Formula	System	Functional	Remark	Solution energy (taking up rock-salt MgO and giving off monoclinic ZrO2) [eV per Mg]	Magnitude of the change on doping in the vacuum-level step [eV]
polar o-phase (Pca21) ZrO2 (100) film with 6 layers of metal ions and vacuum on both sides	polar axis c, 1×2 cell, bare, 1 Mg for Zr and 1 O vacancy per 51 Å² cell, dopants in the middle layers	PBEsol on r2SCAN+rVV10 geometries	not checked against measurements; the doped film is only metastable; includes a rearrangement of a face	1.345	0.15